Relaxed structures from a DFT study of an O vacancy holding one H in amorphous In-Sn-Zn oxide (In:Sn:Zn = 1:1:1)

They can include metastable forms and reference structures, such as a clean host or a free molecule. Learned potentials proposed many of the starting structures, and made any amorphous part.

A periodic cell (HIn20O89Sn20Zn20, charge +1), relaxed in r2SCAN:
150
Lattice="12.4666 0 0 0 12.4666 0 0 0 12.4666" pbc="T T T"
Sn 5.67 3.097 0.038
In 2.689 8.186 0.018
O 4.373 9.314 0.064
Zn 0.969 5.431 0.28
O 7.219 9.633 0.277
Sn 10.187 10.954 0.305
O 12.168 10.747 0.36
O 9.053 6.622 0.694
Sn 11.011 7.407 0.681
O 5.759 12.137 0.749
O 11.527 5.475 0.782
Zn 1.288 11.775 0.787
O 4.105 2.104 0.92
O 5.281 4.865 1.028
O 0.553 7.792 1.037
In 8.814 1.417 1.21
Zn 2.213 2.533 1.162
O 10.468 2.674 1.28
Zn 7.92 8.122 1.262
O 10.118 9.13 1.389
O 8.703 11.735 1.394
O 0.85 1.133 1.531
O 6.777 2.226 1.545
O 1.761 4.369 1.71
Zn 3.486 5.497 1.726
O 2.035 10.287 1.923
Sn 6.826 10.8 1.932
Zn 6.835 5.405 2.009
In 10.29 4.528 2.141
O 3.103 7.494 2.127
Sn 5.295 1.009 2.345
O 6.526 7.184 2.513
Zn 4.82 8.188 2.594
O 8.276 4.456 2.719
O 5 10.081 2.672
Sn 1.366 8.421 2.779
O 3.523 0.336 2.879
H 10.688 6.73 2.896
O 7.85 9.403 2.965
Zn 9.789 9.731 3.303
O 8.807 1.38 3.352
Sn 3.291 10.931 3.417
O 11.846 3.994 3.507
O 6.468 12.16 3.487
O 11.55 12.307 3.608
In 0.726 1.114 3.687
O 5.392 2.521 3.74
Sn 1.306 4.661 3.67
O 0.764 6.613 3.669
O 12.118 9.095 3.709
O 3.353 4.96 3.782
O 2.051 2.706 3.944
In 7.583 2.936 4.012
O 2.513 9.199 4.27
In 7.21 7.967 4.405
Sn 11.435 7.276 4.536
O 1.663 11.868 4.582
Sn 10.007 0.549 4.693
O 5.007 7.938 4.696
Zn 12.396 10.811 4.659
O 9.511 11.066 4.742
Sn 3.848 3.055 4.846
O 9.644 8.25 4.775
Zn 4.192 6.202 5.018
O 9.439 3.286 5.138
O 4.28 10.945 5.344
Zn 6.323 11.258 5.321
O 11.83 1.786 5.479
Sn 11.314 3.838 5.467
O 10.611 5.733 5.548
O 0.815 4.483 5.736
O 7.195 6.456 5.906
Sn 3.713 9.007 5.897
O 6.987 3.043 6.018
O 4.61 4.546 5.96
O 7.238 9.447 5.96
O 0.141 7.451 6.196
O 3.537 1.7 6.295
In 9.413 9.668 6.331
O 9.078 0.917 6.439
In 2.697 12.153 6.442
O 3.186 7.088 6.472
O 11.799 10.311 6.469
Zn 9.055 6.117 6.579
O 2.223 9.996 6.92
Sn 8.792 2.866 7.054
Sn 6.272 4.69 7.077
O 6.458 11.824 7.264
In 1.083 5.745 7.365
Sn 0.625 8.936 7.367
O 10.768 3.454 7.486
In 6.867 8.01 7.565
O 1.016 0.217 7.66
In 12.265 1.884 7.701
O 8.213 4.725 7.703
O 9.062 7.829 7.693
O 4.787 9.022 7.687
Zn 8.194 12.422 7.927
O 9.425 10.81 8.033
Zn 4.141 2.186 8.062
O 5.655 6.348 8.137
In 11.458 11.354 8.348
O 3.735 11.938 8.339
O 5.545 3.374 8.416
Sn 3.73 7.006 8.458
O 1.72 7.598 8.483
O 11.913 6.15 8.633
Sn 5.393 10.813 8.586
O 0.663 3.481 8.714
O 2.777 5.182 8.664
O 10.825 0.796 8.829
O 8.3 2.084 8.865
O 11.745 9.132 8.852
In 10.413 7.482 9.265
O 6.937 9.339 9.271
O 2.888 1.895 9.529
In 11.344 4.414 9.637
In 2.078 12.35 9.595
Zn 6.727 2.798 9.794
Zn 8.603 10.281 9.779
O 0.334 11.405 9.947
O 8.151 12.163 9.999
Sn 2.133 3.779 10.138
O 9.646 5.695 10.066
Zn 0.828 6.998 10.209
O 4.295 7.55 10.268
Sn 9.537 1.253 10.367
O 5.42 11.078 10.564
O 10.81 2.806 10.787
O 0.745 5.154 10.832
O 1.581 8.673 10.884
O 5.53 1.678 11.03
In 12.292 9.697 10.992
O 10.057 10.088 10.993
O 3.951 3.909 11.123
O 6.782 4.226 11.226
O 11.394 7.694 11.193
In 5.925 8.919 11.194
Zn 6.729 0.136 11.339
Zn 3.58 1.5 11.416
In 8.199 5.736 11.435
In 4.807 5.802 11.378
O 8.107 1.693 11.729
O 1.416 2.593 11.742
O 6.565 6.967 11.67
O 2.67 12.215 11.726
O 10.525 0.41 12.04
Zn 4.22 11.184 12.235
O 2.922 6.131 12.345
In 11.948 2.011 12.44

A periodic cell (HIn20O89Sn20Zn20, charge +1), relaxed in HSE06:
150
Lattice="12.4666 0 0 0 12.4666 0 0 0 12.4666" pbc="T T T"
In 2.671 8.179 0.037
Sn 5.695 3.093 0.054
Zn 0.948 5.43 0.303
O 7.179 9.62 0.282
O 12.174 10.758 0.312
Sn 10.201 10.956 0.289
O 9.042 6.654 0.67
Sn 10.999 7.421 0.681
O 5.76 12.136 0.747
O 11.5 5.497 0.818
Zn 1.296 11.771 0.783
O 4.118 2.112 0.916
O 5.286 4.849 1.032
Zn 2.212 2.531 1.148
O 0.535 7.79 1.065
In 8.819 1.4 1.224
O 10.468 2.658 1.281
Zn 7.902 8.126 1.272
O 10.14 9.149 1.39
O 8.713 11.723 1.372
O 0.85 1.129 1.541
O 6.783 2.208 1.545
O 1.749 4.365 1.729
Zn 3.476 5.489 1.734
O 2.025 10.286 1.941
Sn 6.816 10.796 1.919
Zn 6.836 5.403 2.023
O 3.094 7.503 2.129
In 10.296 4.5 2.153
Sn 5.299 1 2.336
O 6.523 7.178 2.532
Zn 4.808 8.189 2.628
O 4.989 10.083 2.648
O 8.283 4.434 2.712
Sn 1.365 8.417 2.793
O 3.54 0.32 2.867
H 10.678 6.743 2.928
O 7.837 9.407 2.966
Zn 9.774 9.732 3.311
O 8.829 1.379 3.37
Sn 3.294 10.928 3.414
O 11.841 4.006 3.525
O 6.468 12.151 3.463
O 11.568 12.319 3.647
In 0.743 1.109 3.691
O 5.397 2.505 3.736
Sn 1.3 4.657 3.684
O 0.774 6.61 3.691
O 12.144 9.089 3.734
O 3.34 4.951 3.793
O 2.045 2.709 3.97
In 7.601 2.928 4.02
O 2.533 9.197 4.262
In 7.195 7.973 4.409
Sn 11.445 7.28 4.544
O 1.686 11.878 4.584
Sn 10.023 0.551 4.711
O 5 7.941 4.709
Zn 12.415 10.81 4.679
Sn 3.858 3.051 4.831
O 9.664 8.262 4.789
O 9.532 11.074 4.762
Zn 4.178 6.199 5.032
O 9.439 3.312 5.15
O 4.277 10.94 5.334
Zn 6.31 11.259 5.319
O 11.814 1.798 5.487
Sn 11.311 3.844 5.479
O 10.635 5.744 5.568
O 0.802 4.493 5.745
O 4.636 4.533 5.932
O 7.201 6.463 5.89
Sn 3.708 9.013 5.901
O 7.005 3.048 6.012
O 7.242 9.435 5.959
O 0.138 7.475 6.21
O 3.561 1.709 6.28
In 9.401 9.663 6.331
O 9.091 0.938 6.442
In 2.709 12.164 6.441
O 3.181 7.099 6.474
O 11.825 10.331 6.5
Zn 9.054 6.131 6.563
O 2.219 9.993 6.903
Sn 8.798 2.879 7.058
Sn 6.284 4.694 7.055
In 1.06 5.779 7.347
O 6.459 11.807 7.267
Sn 0.631 8.95 7.384
O 10.768 3.45 7.486
In 6.86 8.011 7.562
O 1.056 0.269 7.653
In 12.25 1.878 7.705
O 8.208 4.731 7.684
O 9.049 7.828 7.708
O 4.794 9.036 7.672
Zn 8.196 12.425 7.915
Zn 4.13 2.235 8.049
O 9.422 10.801 8.021
O 5.639 6.353 8.079
O 3.731 11.913 8.331
O 5.561 3.396 8.399
Sn 3.716 6.97 8.444
In 11.437 11.338 8.357
O 1.723 7.605 8.478
O 2.732 5.173 8.641
O 11.92 6.128 8.65
Sn 5.388 10.804 8.575
O 10.841 0.778 8.847
O 0.632 3.44 8.766
O 11.73 9.099 8.845
O 8.323 2.114 8.873
In 10.416 7.455 9.255
O 6.923 9.325 9.274
O 2.894 1.908 9.527
In 2.085 12.367 9.573
In 11.344 4.401 9.655
Zn 6.736 2.833 9.789
Zn 8.588 10.292 9.77
O 0.389 11.326 9.863
O 8.162 12.183 9.973
Sn 2.11 3.775 10.144
O 9.646 5.688 10.076
Zn 0.824 6.982 10.2
O 4.296 7.502 10.236
Sn 9.539 1.255 10.369
O 5.441 11.083 10.54
O 10.8 2.801 10.797
O 0.744 5.148 10.851
O 1.553 8.635 10.914
O 5.552 1.707 11.034
In 12.286 9.682 10.971
O 10.052 10.107 10.985
O 3.927 3.92 11.105
O 11.361 7.703 11.2
In 5.908 8.904 11.183
Zn 6.737 0.147 11.324
O 6.809 4.22 11.26
Zn 3.601 1.524 11.399
In 4.785 5.794 11.394
In 8.191 5.758 11.427
O 6.541 6.955 11.649
O 8.129 1.66 11.747
O 1.393 2.597 11.749
O 2.677 12.236 11.695
O 10.545 0.403 12.023
Zn 4.228 11.194 12.196
In 11.94 2 12.441
O 2.926 6.136 12.368
O 4.335 9.318 12.464

A periodic cell (In20O90Sn20Zn20), relaxed in r2SCAN:
150
Lattice="12.4666 0 0 0 12.4666 0 0 0 12.4666" pbc="T T T"
In 11.917 2.09 0.032
Sn 5.665 3.125 0.054
In 2.655 8.193 0.055
O 4.34 9.324 0.072
Zn 0.94 5.438 0.286
O 7.183 9.647 0.295
Sn 10.164 10.984 0.33
O 12.149 10.788 0.399
O 11.481 5.379 0.572
O 8.977 6.645 0.626
Sn 10.98 7.339 0.804
Zn 1.267 11.81 0.82
O 5.73 12.15 0.762
O 4.091 2.139 0.937
O 5.294 4.898 1.033
O 0.557 7.768 1.068
In 8.808 1.465 1.233
Zn 2.2 2.568 1.178
Zn 7.969 8.172 1.28
O 10.454 2.716 1.361
O 10.081 9.175 1.38
O 8.649 11.779 1.371
O 0.841 1.171 1.559
O 6.752 2.227 1.552
O 1.762 4.406 1.733
Zn 3.493 5.517 1.738
O 2.013 10.297 1.941
Sn 6.809 10.819 1.947
Zn 6.879 5.452 1.992
In 10.327 4.628 2.183
O 3.109 7.508 2.158
Sn 5.274 1.023 2.358
O 6.538 7.214 2.53
Zn 4.83 8.199 2.615
O 8.259 4.428 2.699
O 4.979 10.096 2.68
O 10.608 6.695 2.767
Sn 1.353 8.418 2.809
O 3.5 0.344 2.872
O 7.846 9.442 2.993
Zn 9.803 9.713 3.315
O 8.754 1.354 3.374
Sn 3.271 10.945 3.429
O 11.894 3.945 3.53
O 6.435 12.169 3.504
O 11.539 12.349 3.619
In 0.712 1.157 3.715
Sn 1.319 4.682 3.699
O 0.8 6.634 3.749
O 12.104 9.112 3.733
O 5.385 2.52 3.765
O 3.369 4.971 3.801
O 2.069 2.723 3.965
In 7.579 2.959 4.011
O 2.503 9.217 4.289
In 7.24 7.979 4.421
Sn 11.408 7.276 4.533
O 1.646 11.892 4.599
Sn 9.991 0.573 4.709
O 5.018 7.96 4.72
Zn 12.364 10.838 4.673
O 9.634 8.273 4.832
O 9.538 11.077 4.755
Sn 3.853 3.074 4.873
Zn 4.199 6.223 5.027
O 9.464 3.242 5.133
Zn 6.309 11.268 5.338
O 4.265 10.966 5.358
O 11.848 1.786 5.523
Sn 11.327 3.839 5.481
O 10.61 5.727 5.568
O 0.826 4.49 5.77
O 7.209 6.476 5.932
Sn 3.708 9.026 5.91
O 6.999 3.067 6.022
O 4.62 4.568 5.976
O 7.233 9.471 5.978
O 0.102 7.473 6.224
O 3.535 1.714 6.318
In 9.411 9.698 6.358
O 9.075 0.919 6.466
O 3.179 7.106 6.475
O 11.793 10.351 6.506
In 2.675 12.168 6.463
Zn 9.076 6.145 6.624
O 2.214 10.01 6.936
Sn 8.8 2.875 7.063
Sn 6.281 4.706 7.091
O 6.443 11.846 7.285
In 1.051 5.776 7.381
Sn 0.608 8.957 7.384
O 10.764 3.463 7.497
In 6.863 8.03 7.58
O 1.013 0.236 7.7
In 12.247 1.893 7.737
O 8.217 4.731 7.715
O 9.053 7.851 7.739
O 4.784 9.043 7.694
Zn 8.175 12.45 7.962
Zn 4.133 2.196 8.087
O 5.65 6.362 8.147
O 9.403 10.834 8.063
O 5.55 3.376 8.42
In 11.437 11.352 8.41
O 3.721 11.954 8.358
Sn 3.715 7.008 8.458
O 1.712 7.617 8.491
O 2.77 5.182 8.647
Sn 5.379 10.829 8.604
O 11.903 6.181 8.67
O 0.641 3.487 8.752
O 10.818 0.801 8.874
O 8.295 2.084 8.872
O 11.738 9.145 8.883
In 10.402 7.51 9.329
O 6.918 9.363 9.286
O 2.882 1.907 9.555
In 2.065 12.361 9.623
In 11.356 4.453 9.706
Zn 6.723 2.798 9.809
Zn 8.574 10.301 9.806
O 9.622 5.695 10.036
O 0.334 11.398 9.987
O 8.126 12.186 10.037
Sn 2.13 3.796 10.146
Zn 0.813 7.038 10.227
O 4.253 7.571 10.264
Sn 9.527 1.271 10.402
O 5.394 11.091 10.582
O 10.794 2.828 10.814
O 0.78 5.191 10.818
O 1.567 8.699 10.909
O 10.059 10.176 10.986
O 5.518 1.693 11.051
O 3.943 3.926 11.126
In 12.265 9.698 11.058
O 6.766 4.234 11.22
In 5.895 8.932 11.209
O 11.351 7.73 11.266
Zn 6.716 0.154 11.382
Zn 3.572 1.521 11.443
In 8.176 5.749 11.407
In 4.784 5.824 11.377
O 6.531 6.978 11.604
O 8.095 1.736 11.746
O 1.391 2.635 11.766
O 2.655 12.243 11.754
O 10.509 0.457 12.092
Zn 4.194 11.193 12.256
O 2.921 6.145 12.367

A periodic cell (HIn20O89Sn20Zn20, charge -1), relaxed in r2SCAN:
150
Lattice="12.4666 0 0 0 12.4666 0 0 0 12.4666" pbc="T T T"
Sn 5.484 3.095 0.078
Sn 9.943 8.21 0.132
In 11.832 2.507 0.222
O 7.175 9.457 0.274
Sn 10.255 11.348 0.29
O 11.429 4.8 0.392
Zn 0.689 5.756 0.576
Zn 1.266 11.881 0.699
O 5.635 12 0.745
O 8.478 5.669 0.937
Zn 7.399 7.554 0.851
O 0.742 7.671 0.93
O 4.053 1.948 0.993
Zn 2.227 2.665 0.988
O 8.483 11.895 1.133
In 8.715 1.574 1.228
O 5.311 4.707 1.236
O 0.841 1.244 1.445
O 6.708 2.115 1.423
O 10.461 9.739 1.468
Zn 3.559 5.511 1.599
O 10.344 2.71 1.663
O 1.777 4.501 1.654
O 1.928 10.349 1.878
Sn 6.808 10.687 1.88
In 10.074 4.731 2.138
O 3.129 7.434 2.141
Zn 6.874 5.217 2.16
Sn 5.262 0.921 2.352
O 6.49 7.114 2.531
O 4.957 10.011 2.642
Zn 4.807 8.113 2.661
Sn 1.355 8.348 2.704
O 3.484 0.301 2.958
H 10.589 6.49 3.006
O 7.88 9.459 3.01
O 8.194 4.457 3.216
Zn 9.794 9.817 3.3
O 11.528 12.121 3.341
O 8.683 1.25 3.41
O 11.848 4.153 3.43
Sn 3.254 10.882 3.369
O 6.429 12.068 3.434
In 0.733 1.038 3.529
Sn 1.336 4.656 3.645
O 0.778 6.61 3.709
O 12.131 8.996 3.674
O 5.413 2.397 3.789
O 3.37 4.927 3.832
O 2.046 2.687 3.861
In 7.559 2.807 4.199
O 2.502 9.163 4.199
In 7.297 7.942 4.349
Zn 12.364 10.735 4.531
Sn 10.111 0.522 4.56
Sn 11.44 7.229 4.56
O 1.593 11.837 4.582
O 5.055 7.927 4.718
Sn 3.828 3.049 4.787
O 9.667 8.238 4.777
O 9.553 11.07 4.809
O 11.78 1.698 4.991
Zn 4.284 6.161 5.034
O 9.468 3.298 5.193
Zn 6.302 11.164 5.236
O 4.246 10.935 5.304
Sn 11.401 3.681 5.353
O 0.846 4.447 5.71
O 10.799 5.671 5.74
Sn 3.691 9.001 5.84
O 4.738 4.48 5.92
O 7.242 6.419 5.865
O 7.271 9.452 5.929
O 7.073 2.862 6.214
O 3.481 1.717 6.252
O 0.027 7.579 6.294
O 3.241 7.082 6.444
In 9.444 9.662 6.382
O 11.795 10.36 6.408
In 2.605 12.204 6.397
O 9.423 0.89 6.476
Zn 9.07 6.045 6.473
O 2.207 9.979 6.867
Sn 8.968 2.842 7.091
Sn 6.33 4.6 7.128
O 6.46 11.866 7.203
In 0.538 5.723 7.338
O 10.971 3.297 7.368
In 6.849 8.014 7.507
Sn 0.587 9.06 7.529
O 8.999 7.816 7.607
O 4.824 9.069 7.59
Zn 8.199 0.008 7.694
O 0.873 0.582 7.711
O 8.29 4.681 7.737
Zn 3.98 2.237 8.029
In 11.501 11.715 7.973
O 5.693 6.329 8.095
O 9.435 10.961 8.069
O 3.709 11.972 8.242
O 5.492 3.288 8.413
Sn 3.717 7.024 8.395
O 1.647 7.414 8.411
Sn 5.38 10.83 8.501
In 12.289 2.29 8.615
O 1.073 3.928 8.617
O 8.297 1.9 8.8
O 11.478 9.032 8.775
O 11.76 6.077 8.931
O 0.638 10.838 9.144
In 10.228 7.433 9.224
O 6.998 9.465 9.202
O 10.979 0.731 9.255
O 3.424 5.281 9.368
O 2.784 1.916 9.527
In 2.037 12.322 9.497
Zn 6.643 2.604 9.76
Zn 8.623 10.509 9.817
O 4.381 7.786 10.082
Zn 0.857 7.108 10.197
Sn 2.163 3.94 10.324
O 9.442 5.828 10.302
Sn 9.528 1.515 10.455
O 11.105 2.936 10.496
O 5.357 11.081 10.485
O 8.284 12.307 10.556
In 11.306 4.994 10.722
O 1.58 8.778 10.831
In 12.225 9.727 10.756
O 6.271 4.224 10.993
In 4.838 5.812 10.977
O 5.633 1.571 11.109
O 0.927 5.41 11.075
In 5.913 8.904 11.088
O 11.34 7.733 11.157
O 9.902 10 11.242
Zn 3.615 1.487 11.305
O 3.734 3.591 11.518
In 8.057 5.058 11.513
Zn 6.609 12.382 11.483
O 8.424 2.747 11.627
O 6.634 6.909 11.564
O 2.625 12.242 11.586
O 1.208 2.69 11.686
O 10.388 0.833 12.23
O 3.3 6.192 12.247
Zn 4.09 11.128 12.159
O 12.2 11.22 12.204
In 2.697 8.137 12.422
O 4.353 9.308 12.459

A periodic cell (HIn20O89Sn20Zn20, charge -1), relaxed in HSE06:
150
Lattice="12.4666 0 0 0 12.4666 0 0 0 12.4666" pbc="T T T"
Sn 9.819 8.265 0.006
In 11.852 2.419 0.134
Sn 5.521 3.136 0.103
O 12.249 11.018 0.068
O 11.434 4.785 0.327
O 7.104 9.53 0.277
Sn 10.311 11.318 0.374
Zn 0.697 5.748 0.53
O 5.673 12.061 0.747
Zn 1.329 11.899 0.764
O 8.512 5.741 0.924
O 0.793 7.672 0.941
Zn 7.32 7.692 0.943
O 4.056 2.018 1
Zn 2.208 2.665 1.062
O 8.519 11.904 1.106
In 8.68 1.566 1.155
O 5.319 4.742 1.249
O 0.836 1.251 1.479
O 6.69 2.149 1.471
O 10.351 2.651 1.523
O 10.325 9.632 1.466
Zn 3.556 5.526 1.608
O 1.78 4.514 1.668
O 1.959 10.308 1.941
Sn 6.793 10.746 1.893
In 10.081 4.66 2.025
Zn 6.918 5.255 2.135
O 3.153 7.437 2.182
Sn 5.235 0.953 2.353
O 6.486 7.118 2.588
O 4.944 10.054 2.637
Zn 4.806 8.158 2.715
Sn 1.382 8.344 2.731
O 3.466 0.27 2.879
H 10.594 6.528 2.905
O 7.814 9.482 3.014
O 8.229 4.351 3.084
Zn 9.74 9.769 3.305
O 8.7 1.241 3.35
O 11.824 4.149 3.373
Sn 3.25 10.887 3.412
O 6.406 12.108 3.444
O 11.527 12.131 3.354
In 0.711 1.041 3.557
Sn 1.314 4.644 3.637
O 0.77 6.588 3.679
O 12.162 8.971 3.696
O 5.368 2.398 3.808
O 2.039 2.683 3.876
O 3.335 4.922 3.886
In 7.549 2.772 4.146
O 2.517 9.164 4.259
In 7.282 7.976 4.384
Sn 10.079 0.521 4.549
Sn 11.393 7.18 4.455
Zn 12.335 10.739 4.534
O 1.605 11.855 4.61
O 5.065 7.961 4.744
Sn 3.813 3.073 4.818
O 9.656 8.238 4.756
O 9.613 11.05 4.798
O 11.734 1.707 4.978
Zn 4.272 6.182 5.045
O 9.425 3.26 5.146
Sn 11.329 3.69 5.28
O 4.237 10.968 5.336
Zn 6.306 11.228 5.284
O 10.697 5.646 5.599
O 0.775 4.414 5.676
O 7.25 6.482 5.892
Sn 3.731 9.039 5.879
O 4.711 4.502 5.963
O 7.29 9.473 5.954
O 7.04 2.927 6.147
O 12.427 7.408 6.237
O 3.479 1.752 6.287
O 9.241 0.892 6.377
In 9.444 9.667 6.356
O 11.849 10.302 6.431
In 2.577 12.242 6.438
Zn 9.071 6.067 6.499
O 3.28 7.133 6.453
Sn 8.925 2.828 7.041
O 2.209 9.933 6.958
Sn 6.334 4.607 7.129
O 10.938 3.319 7.294
Sn 0.619 8.865 7.341
O 6.498 11.867 7.251
In 0.522 5.586 7.358
In 6.874 8.029 7.529
O 9.063 7.847 7.641
O 4.865 9.109 7.597
O 0.913 0.496 7.714
O 8.288 4.677 7.696
Zn 8.266 12.465 7.812
Zn 4.059 2.278 8.048
O 5.707 6.335 8.081
O 9.484 10.874 8.077
In 11.571 11.505 8.15
O 1.643 7.274 8.336
O 3.69 11.954 8.261
Sn 3.728 6.962 8.382
In 12.241 2.21 8.456
O 5.575 3.309 8.455
Sn 5.382 10.853 8.506
O 1.035 3.83 8.614
O 8.316 1.957 8.778
O 11.749 9.086 8.797
O 11.752 6.054 8.916
O 10.824 0.766 8.967
In 10.35 7.52 9.21
O 6.988 9.422 9.236
O 3.4 5.231 9.333
O 2.854 1.945 9.551
In 2.09 12.401 9.568
O 0.445 11.264 9.701
Zn 6.748 2.669 9.843
Zn 8.617 10.447 9.823
O 4.381 7.719 10.058
O 9.469 5.882 10.242
Zn 0.896 7.059 10.152
Sn 2.157 3.885 10.311
O 8.219 12.277 10.35
Sn 9.55 1.423 10.395
O 11.121 2.862 10.464
O 5.358 11.093 10.475
In 11.275 4.921 10.669
O 1.64 8.704 10.784
In 12.35 9.712 10.926
O 0.906 5.353 11.02
In 4.76 5.757 10.997
O 5.634 1.629 11.14
O 6.369 4.292 11.067
In 5.847 8.934 11.074
O 11.33 7.802 11.15
O 9.931 10.063 11.254
Zn 3.64 1.534 11.375
Zn 6.623 12.434 11.423
O 3.796 3.677 11.483
In 7.978 5.462 11.469
O 8.36 2.45 11.613
O 6.516 6.985 11.644
O 1.269 2.663 11.71
O 2.675 12.283 11.666
O 10.519 0.698 12.082
Zn 4.137 11.171 12.214
O 3.249 6.206 12.261
O 4.313 9.331 12.432
In 2.693 8.145 12.45

A periodic cell (HIn20O89Sn20Zn20, charge +1), relaxed in r2SCAN:
150
Lattice="12.4666 0 0 0 12.4666 0 0 0 12.4666" pbc="T T T"
In 11.922 2.085 0.003
Sn 5.601 3.068 0.022
O 4.409 9.289 0.014
Zn 0.955 5.49 0.285
O 7.239 9.477 0.266
O 12.206 10.798 0.261
Sn 10.209 11.128 0.27
Sn 11.039 7.402 0.64
O 5.696 12.086 0.7
O 11.495 5.426 0.793
Zn 1.323 11.773 0.753
O 4.055 2.066 0.919
O 8.632 5.959 0.893
O 5.297 4.83 1.028
O 0.693 7.707 0.952
Zn 7.624 7.758 1.025
O 8.488 11.797 1.095
In 8.702 1.436 1.245
Zn 2.175 2.508 1.184
O 10.402 2.609 1.323
O 0.8 1.11 1.542
O 6.697 2.207 1.54
O 1.758 4.375 1.672
Zn 3.507 5.448 1.695
Sn 6.766 10.715 1.837
O 2.025 10.237 1.902
In 10.121 4.506 2.044
Zn 6.947 5.283 1.964
O 10.422 10.043 1.966
O 3.132 7.4 2.152
H 11.367 9.944 2.152
Sn 5.244 0.945 2.321
O 6.473 7.077 2.528
Zn 4.817 8.126 2.627
O 4.954 10.017 2.616
Sn 1.419 8.353 2.737
O 3.464 0.276 2.821
O 8.241 4.362 2.98
O 7.756 9.39 2.974
O 8.701 1.254 3.386
O 11.772 3.973 3.442
Sn 3.283 10.882 3.4
O 6.418 12.085 3.416
Sn 1.223 4.641 3.607
O 0.565 6.588 3.562
Zn 9.443 10.071 3.562
In 0.678 1.079 3.694
O 12.248 9.095 3.706
O 5.331 2.416 3.774
O 3.263 4.95 3.806
O 11.467 12.292 3.768
O 2.003 2.685 3.874
In 7.493 2.81 4.083
O 2.539 9.142 4.258
In 7.179 7.915 4.37
O 1.657 11.839 4.569
Sn 11.518 7.421 4.678
O 5.008 7.911 4.713
O 9.737 8.353 4.747
Zn 12.417 10.798 4.706
Sn 9.974 0.69 4.814
Sn 3.779 3.061 4.808
Zn 4.173 6.183 5.004
O 9.241 11.258 5.026
O 9.501 3.046 5.143
O 10.537 5.768 5.325
O 4.291 10.924 5.325
Zn 6.406 11.214 5.269
Sn 11.296 3.862 5.413
O 11.898 1.829 5.501
O 0.779 4.527 5.686
O 4.667 4.522 5.88
O 7.21 6.436 5.88
Sn 3.722 8.994 5.898
O 7.262 9.386 5.947
O 7.024 2.977 6.094
O 0.24 7.448 6.247
O 3.447 1.732 6.276
In 9.412 9.66 6.427
In 2.704 12.149 6.415
Zn 9.069 6.121 6.524
O 3.196 7.071 6.48
O 11.783 10.259 6.476
O 9.178 0.935 6.644
O 2.229 9.989 6.92
Sn 8.832 2.877 7.121
Sn 6.284 4.667 7.053
O 6.493 11.79 7.231
In 1.109 5.668 7.407
O 10.792 3.524 7.457
In 6.881 7.984 7.55
Sn 0.659 8.938 7.452
O 1.002 0.214 7.624
In 12.292 1.925 7.679
O 8.235 4.751 7.666
O 9.092 7.807 7.657
O 4.798 9.008 7.685
Zn 4.075 2.215 8.031
Zn 8.198 12.368 7.965
O 5.679 6.323 8.111
O 9.462 10.797 8.133
In 11.475 11.417 8.316
O 3.748 11.948 8.305
O 5.494 3.378 8.386
Sn 3.755 6.969 8.449
O 11.868 6.116 8.527
O 1.74 7.549 8.513
Sn 5.403 10.808 8.549
O 0.69 3.525 8.685
O 2.826 5.14 8.662
O 10.895 0.867 8.891
O 8.293 2.177 8.937
O 11.722 9.134 8.853
In 10.433 7.463 9.248
O 6.985 9.333 9.239
O 2.855 1.887 9.517
In 11.362 4.446 9.636
In 2.077 12.334 9.559
Zn 6.628 2.736 9.768
Zn 8.627 10.284 9.868
O 0.361 11.342 9.876
O 8.185 12.19 10.033
O 9.644 5.7 10.056
Sn 2.131 3.771 10.162
O 4.358 7.504 10.246
Zn 0.886 7.026 10.252
Sn 9.53 1.34 10.373
O 5.442 11.05 10.523
O 10.778 2.905 10.83
O 0.762 5.167 10.822
O 1.651 8.744 10.851
O 5.501 1.623 11.03
In 12.297 9.668 10.977
O 6.62 4.221 11.134
O 11.526 7.607 11.096
In 5.936 8.89 11.116
O 10.031 9.986 11.131
O 3.919 3.864 11.158
Zn 6.764 0.136 11.384
Zn 3.544 1.479 11.408
In 8.181 5.543 11.381
In 4.851 5.767 11.377
O 8.095 1.781 11.732
O 1.388 2.578 11.745
O 6.646 6.963 11.664
O 2.657 12.194 11.686
O 10.575 0.481 11.966
Zn 4.199 11.146 12.154
O 2.972 6.124 12.307
In 2.722 8.174 12.46
